Calculated properties

[DFT (r2SCAN)] Ca4Ge3Si(BO3)8 (P-1): shear modulus = 77 GPa, Young's modulus = 196 GPa